Calculated properties

optB88-vdW run on Ti2As in Pnma finished: density of states within about 0.4 eV of the Fermi level = 0.862 states/eV per atom
PBEsol run on BaMg2Ag4 in I4/mmm, Ca substituting for Mg, 1 in 8 finished: density of states within about 0.4 eV of the Fermi level = 0.396 states/eV per atom
PBEsol run on Ba2Ca7 in P-31m, Hf substituting for Ca (next to 6 Ba and 6 Ca), 14.3% Hf finished: density of states within about 0.4 eV of the Fermi level = 1.526 states/eV per atom
r²SCAN run on Cu4PtSr in P-6m2, point defect Eu(Sr), 1 of 6 replaced finished: density of states within about 0.4 eV of the Fermi level = 0.479 states/eV per atom, spin polarisation near the Fermi level = 42.37 %, net spin moment of the cell = 6.994 μB, largest spin moment on one atom = 6.759 μB
TPSS run on VTa8N9 in R3m, far configuration finished: density of states within about 0.4 eV of the Fermi level = 0.065 states/eV per atom
PBEsol run on Zn8Mg3Ca in Cm, point defect v(Zn)^{0} (site 3 of 4), 36-atom simulation cell finished: density of states within about 0.4 eV of the Fermi level = 0.313 states/eV per atom
vdW-DF2 run on TaTi4Hf3N8 in R-3m, point defect Ti(Hf)^{0}, 32-atom simulation cell finished: density of states within about 0.4 eV of the Fermi level = 0.427 states/eV per atom
LAK run on YMg3 in Pm-3m, point defect v(Mg)^{0}, 32-atom simulation cell finished: density of states within about 0.4 eV of the Fermi level = 0.686 states/eV per atom